Task: estimate the r²SCAN result for a (100)-oriented surface of orthorhombic bismuth tungsten oxide (Bi2W2O9) (#36).
Answer: ionization potential (IP) 8.2 eV

Q: What does r²SCAN give for the (001) surface of NbVO4 (Pbcn)?
A: The ionization potential (IP) is 5.4 eV.

Q: What does r²SCAN give for a (011)-oriented surface of monoclinic protactinium vanadium oxide (PaVO5) (#14)?
A: The ionization potential (IP) is 8.0 eV.

Task: estimate the r2SCAN+rVV10 result for a (001)-oriented surface of monoclinic aluminum thiophosphate (AlPS4) (#12).
Answer: ionization potential (IP) 6.5 eV

Q: What does r2SCAN+rVV10 give for the (100) monoclinic AlV2O6F·2H2O surface (#12)?
A: The ionization potential (IP) is 7.4 eV.

Q: What does r2SCAN+rVV10 give for the (01-12) trigonal KSc2O2N surface (#164)?
A: The ionization potential (IP) is 3.5 eV.

Q: What does r²SCAN give for a (010)-oriented surface of orthorhombic Zn2OH(OH) (#36)?
A: The ionization potential (IP) is 6.9 eV.

Q: What does r2SCAN+rVV10 give for a (0001)-oriented surface of trigonal bismuth indium selenide (BiInSe3) (#150)?
A: The ionization potential (IP) is 6.2 eV.

Task: estimate the r2SCAN+rVV10 result for a (100)-oriented surface of monoclinic sodium bismuth oxide (Na6Bi2O) (#12).
Answer: ionization potential (IP) 3.2 eV

Task: estimate the r2SCAN+rVV10 result for the (130) surface of Sn2GeO6 (Pbcn).
Answer: ionization potential (IP) 7.5 eV

Task: estimate the r²SCAN result for the (001) surface of stannite Ag2CdGeSe4 (I-42m).
Answer: ionization potential (IP) 5.2 eV

Task: estimate the r²SCAN result for the (11-20) rhombohedral Bi6SeO12 surface (#148).
Answer: ionization potential (IP) 5.0 eV

Task: estimate the r2SCAN+D4 result for the (11-20) rhombohedral HfMo6S14Cl12 surface (#166).
Answer: ionization potential (IP) 6.8 eV

Q: What does r2SCAN+rVV10 give for a (0001)-oriented surface of rhombohedral platinum thallium selenide (PtTl6Se2) (#148)?
A: The ionization potential (IP) is 4.1 eV.

Task: estimate the r²SCAN result for a (11-2)-oriented surface of monoclinic calcium scandium oxide (Ca7Sc2O10) (#12).
Answer: ionization potential (IP) 4.5 eV

Q: What does r²SCAN give for the (100) triclinic CdSe3I2 surface (#2)?
A: The ionization potential (IP) is 6.2 eV.